[PBEsol] Sr2Li3AgAl2Se8 (space group P2): atomic volume = 23.4 Å^3/atom
[r2SCAN+D3(BJ)] Al2GaPAs2 (space group Immm, #71), (001) surface plane, slab thickness = 5.7 Å (remark: doubtful: it includes the strain energy of another functional's geometry): surface energy σ = 1.12 J/m2